formula, symmetry, system, functional, remark, net magnetic moment μ [μ_B/atom]
YHo3N4, Pm-3m, -, DFT-PBE, -, 1.50
TiAlO3, R3c, -, DFT (LDA), -, 0.20
SrCuMnAs2 (1 0 0) surface, I-4m2, film 4.0 angstroms in thickness, DFT-PBEsol, -, 0.80
FeB4, Pnnm, "(010) surface, 7.9 Å film", DFT (LDA), -, 0.03
chi-WCo3 (0001) surface, -, film 8.2 angstroms in thickness, DFT-PBE, -, 0.33
FeB-type MnB (0 0 1) surface, Pnma, film 8.1 angstroms in thickness, DFT-r2SCAN, -, 1.12
PdNi5, C2/m, "(100) surface, 7.5 Å film", DFT-r2SCAN, -, 0.71
CoPtNi (1 0 0) surface, P4/nmm, film 5.3 angstroms in thickness, DFT-PBEsol, doubtful, 0.97
NbMn, -, "slab cut parallel to the (010) plane, thickness ≈ 11 Å, indexed as {110} in the underlying cubic cell", DFT (LDA), -, 0.38
tetragonal Fe2As (1 0 0) surface, P4/nmm, film 3.7 angstroms in thickness, r2SCAN+rVV10, -, 1.91
PtPd2Ni, R3m, -, DFT (LDA), doubtful, 0.23
CuAu-I-type PtMn, -, -, DFT-PBE, -, 2.20
VO2, -, "slab cut parallel to the (001) plane, thickness ≈ 7 Å, Ti substituted for the outermost V", DFT (LDA), -, 0.16
PdNi2 (10-10) surface, P-3m1, film 11.4 angstroms in thickness, DFT-PBE, doubtful, 0.58
Fe2PBr, P4mm, "sheet, 1 layer", DFT (LDA), -, 1.21
NiAg (11-20) surface, P-6m2, film 6.7 angstroms in thickness, DFT-PBEsol, doubtful, 0.25